crystal & space group & method & remark & result \\
\hline
Na$_{2}$Ba$_{9}$Ni$_{4}$O$_{18}$ & P321, no. 150 & r2SCAN & - & bulk modulus 96 GPa \\
sodium niobate & Pbcm, no. 57 & DD-r²SCANH with spin-orbit coupling & - & difference between the lowest direct and fundamental band gaps (E$_{dir}$ − E$_{g}$) in DD-r2SCANH 0.00 eV \\
ordered MnGa$_{0.5}$Al$_{0.5}$As$_{2}$O$_{8}$ & C2, no. 5 & HSE06 & the magnetic order is undecided & magnetization M 0.33 μ_B/atom \\
Y$_{3}$InN$_{4}$ & R$\bar{3}$m, no. 166 & r2SCAN & - & ρ$_{calc}$ 6.43 g/cm^3; E$_{hull}$ (compound itself excluded from the hull) 41 meV/atom; cohesive energy 5.69 eV/atom \\
IrSb$_{2}$O$_{5}$ & P2$_{1}$/c, no. 14 & r²SCAN+rVV10 & - & E$_{f}$ -1.26 eV/atom \\
Pt2Al3Si & P4/nmm & r2SCAN & - & shear modulus G 34 GPa; Young's modulus 94 GPa \\
VMn$_{3}$Al$_{2}$C$_{2}$ & P6$_{3}$/mmc, no. 194 & r2SCAN & the magnetic order is undecided & magnetization M 0.92 μ_B/atom \\
Hf$_{3}$Ti$_{2}$Co$_{2}$Pd$_{13}$ & P4/mmm, no. 123 & r2SCAN & - & E$_{f}$ -0.68 eV/atom \\
Ti$_{3}$BO & Cmcm, no. 63 & r2SCAN & - & atomic volume 11.5 Å^3/atom \\
InSnBSe$_{5}$ & P3, no. 143 & r²SCAN+rVV10 & - & atomic volume 23.8 Å^3/atom \\
CuFeRu$_{2}$O$_{6}$ & C2/m, no. 12 & r²SCAN+U & - & atomic volume 11.0 Å^3/atom \\
Fe$_{5}$Si$_{3}$(101) surface & I4/mcm, no. 140 & r2SCAN & - & WF 4.46 eV \\